Calculated properties

With r2SCAN shifted to the HSE06 gap, we obtain for Na₂MnSe₂S in C2/m, monoclinic a n(0) of 3.30, a high-frequency dielectric constant of 10.9, a real part of the complex refractive index at 589 nm of 2.96, an optical birefringence (λ → ∞) of 0.676, a birefringence Δn at 589 nm of 0.591 and a direct absorption edge (α = 1 μm⁻¹) of 1.12 eV. Calculations on Sr₂Y₂Bi₂P in I4/mmm, tetragonal with r2SCAN+rVV10 yield an ε2^inter(3 eV) of 10 and an ε2^inter(5 eV) of 6.0.